Cs3MoO3F3 (R3), Ta substituting for Mo, 1 in 4
functional: HSE06
substitution energy: -0.58 eV

Zn₃RhCa₃ (P1̄), aluminum substitutional on zinc (Al_Zn) (3-fold site), 1 of 12 replaced
functional: r²SCAN
substitution energy: -0.56 eV

perovskite TiLaO₃ (Pnma), hydrogen substitutional on oxygen (H_O) (4-fold site), 1 of 24 replaced
functional: HSE06
remark: doubtful: this method may have relaxed the cell to another structure than the given one
substitution energy: 5.12 eV

Zn₃CdSe₄ (P4̄m2), sulfur substitutional on selenium (S_Se) (next to 4 Zn), 1 of 16 replaced
functional: HSE06
substitution energy: -0.10 eV

Ca₄Sr₄Ba₅ (P1̄), lanthanum substitutional on strontium (La_Sr), 1 of 8 replaced
functional: r²SCAN
substitution energy: 0.51 eV

Ca₅P₈ (C2/m), lanthanum substitutional on calcium (La_Ca) (site 1 of 3), 1 of 10 replaced
functional: r2SCAN+rVV10
remark: doubtful: it includes the strain energy of another functional's geometry
substitution energy: 0.09 eV

Ti3Pt (Pm-3n), Zn substituting for Pt, 1 in 8
functional: r2SCAN+D3(BJ)+SOC
substitution energy: 2.23 eV

Al₅Ni (I4/mcm), tin substitutional on aluminum (Sn_Al) (10-fold site), 1 of 40 replaced
functional: MS1
remark: doubtful: it includes the strain energy of another functional's geometry
substitution energy: 0.97 eV

MgSn3Zn4O8 (Pm), F substituting for O (site 8 of 8), 1 in 16
functional: HSE06+D3(BJ)
remark: doubtful: it includes the strain energy of another functional's geometry
substitution energy: 0.54 eV

VNb₄C₅ (C2/m), sulfur substitutional on carbon (S_C) (next to 4 Nb and 2 V), 1 of 15 replaced
functional: PBEsol
substitution energy: -0.15 eV

tetragonal zircon VBiO₄, indium substitutional on bismuth (In_Bi), 1 of 8 replaced
functional: r2SCAN-L
remark: doubtful: it includes the strain energy of another functional's geometry
substitution energy: -0.15 eV

Mg2ScTi3S8 (R-3m), N substituting for S (next to 1 Mg and 3 Ti), 1 in 16
functional: r²SCAN
substitution energy: 0.74 eV

wolframite-type WMgO₄ (P2/c), rhodium substitutional on tungsten (Rh_W), 1 of 8 replaced
functional: HSE06
remark: doubtful: two programs disagree under PBEsol
substitution energy: 8.56 eV

AlIr₂HfSr (I4̄m2), zirconium substitutional on hafnium (Zr_Hf), 1 of 5 replaced
functional: PBEsol
substitution energy: 0.09 eV

A15 V3Ir (Pm-3n), Li substituting for Ir, 1 in 8
functional: r²SCAN
substitution energy: 4.14 eV

Zn3Ta2O8 (C2/c), Br substituting for O (site 3 of 4), 1 in 16
functional: r2SCAN+rVV10
substitution energy: 5.21 eV

SnGe₅C₂ (Cm), nitrogen substitutional on carbon (N_C) (next to 2 Ge and 2 Sn), 1 of 8 replaced
functional: PBEsol
remark: doubtful: it relaxed to a cell whose proportions differ from the given one's by over 8%
substitution energy: -0.60 eV

PbAuNaTe₂ (P1̄), strontium substitutional on lead (Sr_Pb), 1 of 6 replaced
functional: r2SCAN+rVV10
substitution energy: -3.02 eV

Co2Ga2Ge (P-3m1), Si substituting for Ga, 1 in 12
functional: HSE06
remark: doubtful: it includes the strain energy of another functional's geometry
substitution energy: -0.35 eV

SnHgCu₂S₂Te₂ (C2), zinc substitutional on copper (Zn_Cu), 1 of 8 replaced
functional: r²SCAN
substitution energy: -0.20 eV

Zr₂CuLaN₄ (P2₁/m), lead substitutional on copper (Pb_Cu), 1 of 4 replaced
functional: PET-MAD-S 1.6 (machine-learned potential)
substitution energy: 4.16 eV

KGaSb4 (Pnma), Zn substituting for Ga, 1 in 8
functional: SevenNet-l3i5 (machine-learned potential)
substitution energy: 0.28 eV

SnPbSSe (Cm), bromine substitutional on sulfur (Br_S) (site 1 of 2), 1 of 9 replaced
functional: r²SCAN
remark: doubtful
substitution energy: 0.10 eV

TiZr₂Pb₃O₉ (Amm2), tantalum substitutional on zirconium (Ta_Zr), 1 of 4 replaced
functional: r2SCAN+rVV10
remark: doubtful: it includes the strain energy of another functional's geometry
substitution energy: 1.95 eV